r2SCAN ΔSCF on r2SCAN+rVV10 geometries predicts that a surface Ir atom (bonded to 9 Ir, and to Mo of the adsorbate; 0.1 Å above the adsorbate-free surface's top heavy atom; one of 2 alike) beside the adsorbed product of the step MoO2Cl* → MoO2* + Cl* (earlier: MoO2Cl2 dissociates at its bond to Cl) on bare Ir(111) (coverage 0.98 per nm²) (remark: its lab check passed, but had no case like this; the product may have lower forms) has an Ir 4f7/2 core-electron binding energy (CEBE) from EF on a scale anchored to one measured line of 60.53 eV, an Ir 4f7/2 binding energy shift relative to the substrate peak of -0.28 eV, an initial-state term of ΔEB(Ir 4f7/2) relative to the substrate line of -0.42 eV and a final-state (screening) contribution to the Ir 4f7/2 binding energy shift from the substrate line of 0.14 eV.